Calculated properties

Crystal & System & Theory & Remark & Reaction energy for uptake of the ligand [eV] \\
\hline
ScF$_{3}$ (100) facet at its site of sixfold coordination & reaction Sc* + F* + SiBr4(g) → ScBr* + SiFBr3(g) at a top Sc atom (originally bonded to 6 F), 1.62 nm² slab cell & ωB97M-V//r²SCAN+rVV10 & not checked against measurements & -0.62 \\
HfF$_{4}$($\bar{1}$11) facet & reaction HfCl* + F* + HCl(g) → HfCl2* + HF(g) at a top Hf atom (originally bonded to 6 F), 1.78 nm² slab cell & RPBE//r²SCAN+rVV10 & not checked against measurements & 0.34 \\
MgF$_{2}$(110) facet & reaction MgI* + F* + SiI4(g) → MgI2* + SiFI3(g) at a top Mg atom (originally bonded to 5 F), 1.58 nm² slab cell & RPBE//r²SCAN+rVV10 & not checked against measurements; a state may be metastable & 1.18 \\
pristine bixbyite Y$_{2}$O$_{3}$(111) surface & reaction Y* + CH3SH(g) → Y(SCH3)* + H* (on O) at a top Y atom (originally bonded to 5 O), 1.94 nm² slab cell & r²SCAN+rVV10 & not checked against measurements; a state may be metastable & -2.04 \\
fluorinated α-Al2O3(0001), with 10.2 F per nm² & reaction Al* + F* + SiBr4(g) → AlBr* + SiFBr3(g) at a top Al atom (originally bonded to 3 F and 3 O), in a rebuilt form of the surface, 1.37 nm² cell & r²SCAN+rVV10 & not checked against measurements; the surface has many rebuilt forms, and lower ones may exist & -0.58 \\
MnCl$_{2}$(10$\bar{1}$4) facet & reaction Mn* + CNCH3(g) → Mn(CNCH3)* at a top Mn atom (originally bonded to 5 Cl), 1.58 nm² slab cell & RPBE//r²SCAN+rVV10 & not checked against measurements & -0.52 \\
CuCl$_{2}$(001) facet & reaction Cu* + Cl* + Hacnac(g) → Cu(acnac)* + HCl(g) (acnac = 4-iminopent-2-en-2-olate) at a top Cu atom (originally bonded to 4 Cl), 1.67 nm² slab cell & HSE06-D3(BJ)//r²SCAN+rVV10 & not checked against measurements; a lower magnetic state may exist; its electronic state is in doubt & 1.06 \\
SnF$_{4}$(001) facet & reaction Sn(NH2)* + F* + NH3(g) → Sn(NH2)2* + HF(g) at a top Sn atom (originally bonded to 6 F), 1.65 nm² slab cell & rev-vdW-DF2//r²SCAN+rVV10 & not checked against measurements & -0.20 \\
clean h-La$_{2}$O$_{3}$(0001) & reaction LaCl3* + pyridine(g) → LaCl3(py)* (py = pyridine) at a top La atom (originally bonded to 6 O), 1.20 nm² slab cell & HSE06-D3(BJ)//r²SCAN+rVV10 & not checked against measurements; a state may be metastable & -0.50 \\
GaN(0001) with 3 Cl per 4 outermost Ga atoms & reaction Ga* + Cl* + Hacnac(g) → Ga(acnac)* + HCl(g) (acnac = 4-iminopent-2-en-2-olate) at a top Ga atom (originally bonded to 3 N and 2 Cl), 1.05 nm² slab cell & HSE06-D3(BJ)//r²SCAN+rVV10 & not checked against measurements; the polar slab has an unscreened field & -0.10 \\
FeF3(01-12) at its fivefold site & reaction Fe* + F* + Hhfac(g) → Fe(hfac)* + HF(g) at a top Fe atom (originally bonded to 5 F), 1.33 nm² cell & HSE06-D3(BJ)//r²SCAN+rVV10 & not checked against measurements & -0.44 \\
bare monoclinic ZrO2(-111) & reaction Zr(tfac)* + Htfac(g) → Zr(tfac)2* + H* (on O) (tfac = trifluoroacetylacetonate) at a top Zr atom (originally bonded to 6 O), 1.33 nm² cell & HSE06-D3(BJ)//r²SCAN+rVV10 & not checked against measurements; a state may be metastable & -2.27 \\
NiCl$_{2}$(10$\bar{1}$4) with an extra NiCl$_{2}$ formula unit & reaction Ni* + Cl* + HI(g) → NiI* + HCl(g) at the added Ni atom (originally bonded to 4 Cl), 1.44 nm² slab cell & RPBE//r²SCAN+rVV10 & not checked against measurements; its electronic state is in doubt & -0.33 \\
CdF$_{2}$(111) facet & reaction CdBr* + F* + SiBr4(g) → CdBr2* + SiFBr3(g) at a top Cd atom (originally bonded to 7 F), 1.50 nm² slab cell & HSE06-D3(BJ)//r²SCAN+rVV10 & not checked against measurements & -1.55 \\
LaCl3(10-10) & reaction LaBr2* + Cl* + HBr(g) → LaBr3* + HCl(g) at a top La atom (originally bonded to 8 Cl), 1.96 nm² cell & r²SCAN+rVV10 & not checked against measurements & -0.02 \\
α-AlF$_{3}$(01$\bar{1}$2) at the pentacoordinated surface site & reaction Al(OiPr)* + F* + iPrOH(g) → Al(OiPr)2* + HF(g) at a top Al atom (originally bonded to 5 F), 1.92 nm² slab cell & HSE06-D3(BJ)//r²SCAN+rVV10 & not checked against measurements; a state may be metastable & 1.00 \\
(101) facet of anatase TiO$_{2}$, fluorinated with 10.3 F per nm² & reaction Ti(NMe2)3* + F* + HNMe2(g) → Ti(NMe2)4* + HF(g) at a top Ti atom (originally bonded to 4 O and 2 F), 1.16 nm² slab cell & r²SCAN+rVV10 & not checked against measurements; a state may be metastable & 1.90 \\
Ni(111) with an adatom & reaction Ni(PF3)3* + PF3(g) → Ni(PF3)4* at the added Ni atom (originally bonded to 3 Ni), 1.30 nm² cell & rev-vdW-DF2//r²SCAN+rVV10 & not checked against measurements; a state may be metastable & 0.38 \\
BaF$_{2}$(111) facet & reaction BaH* + F* + H2(g) → BaH2* + HF(g) at a top Ba atom (originally bonded to 7 F), 1.48 nm² slab cell & r²SCAN+rVV10 & not checked against measurements & 2.52 \\
NiF2(110) & reaction Ni(Me2amd)* + F* + H(Me2amd)(g) → Ni(Me2amd)2* + HF(g) (Me2amd = N,N'-dimethylacetamidinate) at a top Ni atom (originally bonded to 5 F), 1.20 nm² cell & ωB97M-V//r²SCAN+rVV10 & not checked against measurements; crowded by its periodic images & 1.12 \\
CuCl(110) facet & reaction Cu* + THF(g) → Cu(THF)* at a top Cu atom (originally bonded to 3 Cl), 1.60 nm² slab cell & r²SCAN+rVV10 & not checked against measurements; the whole slab distorted, so it may not be the real surface & -0.86 \\
pristine bixbyite Sc$_{2}$O$_{3}$(111) surface & reaction Sc(CH3COO)2* + CH3COOH(g) → Sc(CH3COO)3* + H* (on O) at a top Sc atom (originally bonded to 5 O), 1.67 nm² slab cell & HSE06-D3(BJ)//r²SCAN+rVV10 & not checked against measurements; a state may be metastable & -1.79 \\
GaF$_{3}$(01$\bar{1}$2) at its fivefold site & reaction Ga(acnac)* + F* + Hacnac(g) → Ga(acnac)2* + HF(g) (acnac = 4-iminopent-2-en-2-olate) at a top Ga atom (originally bonded to 5 F), 2.01 nm² slab cell & HSE06-D3(BJ)//r²SCAN+rVV10 & not checked against measurements; a state may be metastable & 0.53 \\
pristine NiO(100) surface & reaction NiCl2(CO)* + CO(g) → NiCl2(CO)2* at a top Ni atom (originally bonded to 5 O), 1.38 nm² slab cell & RPBE//r²SCAN+rVV10 & not checked against measurements; a state may be metastable; another spin state is close in energy; electrons also move or pair & -0.67 \\
LaF$_{3}$(0001) facet & reaction La(NH2)* + F* + NH3(g) → La(NH2)2* + HF(g) at a top La atom (originally bonded to 9 F), 1.33 nm² slab cell & ωB97M-V//r²SCAN+rVV10 & not checked against measurements; a state may be metastable & 1.66 \\
CoCl2(10-14) with one added CoCl2 unit & reaction Co* + NMe3(g) → Co(NMe3)* at the added Co atom (originally bonded to 4 Cl), 1.49 nm² cell & RPBE//r²SCAN+rVV10 & not checked against measurements; its electronic state is in doubt & -1.01 \\
ZnF$_{2}$(110) facet & reaction Zn(CF3COO)* + F* + CF3COOH(g) → Zn(CF3COO)2* + HF(g) at a top Zn atom (originally bonded to 5 F), 1.65 nm² slab cell & r²SCAN+rVV10 & not checked against measurements; a state may be metastable & -0.10 \\
($\bar{1}$11) crystal plane of beta-phase ZrF$_{4}$, as a surface & reaction ZrI2* + F* + HI(g) → ZrI3* + HF(g) at a top Zr atom (originally bonded to 6 F), 1.80 nm² slab cell & RPBE//r²SCAN+rVV10 & not checked against measurements & 0.81 \\
fluorinated rutile SnO2(110), with 9.3 F per nm² & reaction Sn(OiPr)2* + F* + iPrOH(g) → Sn(OiPr)3* + HF(g) at a top Sn atom (originally bonded to 5 O and 1 F), 1.29 nm² cell & r²SCAN+rVV10 & not checked against measurements; a state may be metastable; sensitive to the slab's thickness & 0.59 \\
InF$_{3}$(01$\bar{1}$2) facet & reaction In(PEt3)* + PEt3(g) → In(PEt3)2* at a top In atom (originally bonded to 6 F), 1.17 nm² slab cell & rev-vdW-DF2//r²SCAN+rVV10 & not checked against measurements; a state may be metastable; crowded by its periodic images & -0.36 \\
LiF(100) facet & reaction Li* + F* + CH3COOH(g) → Li(CH3COO)* + HF(g) at a top Li atom (originally bonded to 5 F), 1.18 nm² slab cell & RPBE//r²SCAN+rVV10 & not checked against measurements & 0.95 \\
MgCl2(10-14) & reaction Mg(SCH3)* + Cl* + CH3SH(g) → Mg(SCH3)2* + HCl(g) at a top Mg atom (originally bonded to 5 Cl), 1.56 nm² cell & ωB97M-V//r²SCAN+rVV10 & not checked against measurements & 0.67 \\